Computed values

PET-OMAD-S (machine-learned potential) predicts that SnCSi6 (P-42m) has an energy relative to the composition-weighted average of SnSi3 and CSi3 in their P-4m2 forms of 93.21 meV/atom.